Computed values

Task: estimate the HSE06 result for SnC2O4 (#15).
Answer: computed band gap 3.79 eV

Q: What does optB88-vdW give for SnSi5 (#12)?
A: The formation energy is 0.09 eV/atom.

Task: estimate the PBEsol result for PtNi2Si4 (#166) (at 9 GPa).
Answer: density of states within about 0.2 eV of the Fermi level 0.259 states/eV per atom

Q: What does HSE06 give for Ba2Y2Zn3Ag5 (P1)?
A: The density of states within about 0.4 eV of the Fermi level is 0.577 states/eV per atom and the energy of mixing from BaYZn4 and BaYAg4 in the Immm structure is -8.244 meV/atom.